Formula & Symmetry & Functional & Result \\
\hline
ordered ScTe$_{0.25}$Se$_{0.75}$ & Pmmm & DFT-r2SCAN & mean Bader basin volume (Sc) 11.9 Å³; mean Bader basin volume (Te) 35.6 Å³; mean Bader basin volume (Se) 30.1 Å³ \\
Hf4AlAs & I422 & DFT-r2SCAN & bulk modulus 135 GPa \\